First-principles data

| formula | space group | theory | remark | ω_max(Γ) [1/cm] |
|---|---|---|---|---|
| cubic ScPdAuZn | F4̄3m | PBEsol | without LO-TO splitting | 230 |
| CdCo3O4 | R3m | PET-OMat-S (machine-learned potential) | not the ground state; without LO-TO splitting | 536 |